Crystal; System; Functional; Remark; d_min(N_molecule–Al_surface) [Å]; net Bader charge of the adsorbed molecule [e]
amorphous Al2O3 with 7.2 OH per nm²; imidazole adsorbed, 1.11 nm² cell; r²SCAN+rVV10; "one patch of a glass that a learned potential made; the slab has a lower form"; 2.00; 0.03